Crystal, Symmetry, Method, Imaginary dielectric function ε_2 (interband only) at 0.5 eV, Imaginary dielectric function ε_2 (interband only) at 0.75 eV, Imaginary dielectric function ε_2 (interband only) at 1 eV, Imaginary dielectric function ε_2 (interband only) at 1.25 eV, Imaginary dielectric function ε_2 (interband only) at 1.5 eV, Imaginary dielectric function ε_2 (interband only) at 2 eV
Eu5Bi3, P63/mcm, r2SCAN+rVV10, 16, 13, 9.4, 7.5, 8.3, 8.9